| compound | symmetry | system | theory | mean lattice thermal conductivity at 300 K by the Boltzmann equation in a learned potential [W/(m K)] | lattice thermal conductivity in its best direction at 300 K by the Boltzmann equation in a learned potential [W/(m K)] | lattice thermal conductivity in its worst direction at 300 K by the Boltzmann equation in a learned potential [W/(m K)] | ratio of the best direction's lattice thermal conductivity to the worst's at 300 K by the Boltzmann equation in a learned potential | mean lattice thermal conductivity with one isotope of each element at 300 K by the Boltzmann equation in a learned potential [W/(m K)] | mean width of the phonons, as a share of their frequency, at 300 K by the Boltzmann equation in a learned potential [%] | expt. |
|---|---|---|---|---|---|---|---|---|---|---|
| Au3 Nb1 Te4 | P-43m, cubic | temperature: 300 | Boltzmann equation in PET-MAD, on a structure that the potential relaxed and DFT didn't | 1.96 | 1.96 | 1.96 | 1.00 | 1.96 | 3.94 | - |
| Mg1 O1 | Fm-3m, cubic | temperature: 300 | Boltzmann equation in PET-OMat, on a structure that the potential relaxed and DFT didn't | 44.90 | 44.90 | 44.90 | 1.00 | 49.66 | 0.90 | thermal conductivity = 37.7 W/(m K) (cubic, 311 K) |
| Ir1 Na1 Se2 | R-3m, rhombohedral | temperature: 300 | Boltzmann equation in PET-MAD, on a structure that the potential relaxed and DFT didn't | 5.06 | 6.84 | 1.51 | 4.52 | 5.11 | 1.96 | - |
| CaHgO2 | R-3m | temperature: 300 | Boltzmann equation in PET-MAD, on a structure that the potential relaxed and DFT didn't | 13.33 | 16.41 | 11.79 | 1.39 | 13.54 | 2.25 | - |
| Mn2 O3 Rb2 | P2<sub>1</sub>/c, monoclinic | temperature: 300 | Boltzmann equation in PET-OMat, on a structure that the potential relaxed and DFT didn't | 1.66 | 1.88 | 1.41 | 1.33 | 1.66 | 4.50 | - |
| Au2 Ba1 Sn1 Te4 | C222<sub>1</sub>, orthorhombic | temperature: 300 | Boltzmann equation in PET-MAD, on a structure that the potential relaxed and DFT didn't | 0.45 | 0.64 | 0.33 | 1.94 | 0.45 | 3.81 | - |
| Bi1 Cs4 Sb3 | P2<sub>1</sub>, monoclinic | temperature: 300 | Boltzmann equation in PET-MAD, on a structure that the potential relaxed and DFT didn't | 0.21 | 0.29 | 0.14 | 2.02 | 0.21 | 5.14 | - |
| Ga2 Mg1 N4 Sn1 | I-42m, tetragonal | temperature: 300 | Boltzmann equation in PET-MAD, on a structure that the potential relaxed and DFT didn't | 65.83 | 66.50 | 65.50 | 1.02 | 73.50 | 0.41 | - |